DFT results

At the r²SCAN with spin–orbit coupling level, Fe4NbZr5 (No. 123) shows a MAE/V of -0.033 MJ/m³ and a magnetocrystalline energy of -0.0089 meV per magnetic atom.
At the r²SCAN with spin–orbit coupling level, RhNi2Ge (No. 123) shows a MAE/V of 0.50 MJ/m³, a magnetocrystalline energy of 0.075 meV per magnetic atom, a μ₀H_a of 5.4 T, a hardness parameter κ of 3.38 and a theoretical limit of the magnetic energy product (BH)_max of 11 kJ/m³.
At the r²SCAN with spin–orbit coupling level, C16H24Mn3N22O10 (No. 2) shows a MAE/V of 0.014 MJ/m³ and a magnetocrystalline energy of 0.022 meV per magnetic atom.
According to r²SCAN with spin–orbit coupling, YCrP2O8 (No. 164) has a MAE/V of 0.018 MJ/m³ and a magnetocrystalline energy of 0.016 meV per magnetic atom.